Calculations on a V_La^{0} center in BaLaAgS3 (space group P2_1/m) (24-atom cell, chemical potentials of the pure elements) with PET-OMat-S (machine-learned potential) yield a formation energy of 7.8 eV.
With HSE06, we obtain for a neutral Ti-on-Co antisite in Ti3Co2Al3 (space group P-62m) (24-atom cell, from the pure elements) (remark: doubtful: it includes the strain energy of another functional's geometry) a formation energy of 2.4 eV.
Calculations on a Ga_Zr^{0} center in Zr2Pt2GaAl (space group P-6m2) (36-atom cell, chemical potentials of the pure elements) with LDA (remark: doubtful: it includes the strain energy of another functional's geometry) yield a formation energy of 1.5 eV.
With SCAN, we obtain for a V_Ge^{0} center (site 2 of 15) in Ge15C (space group P1) (32-atom cell, Ge-rich growth conditions) (remark: doubtful: it includes the strain energy of another functional's geometry) a formation energy of 2.8 eV.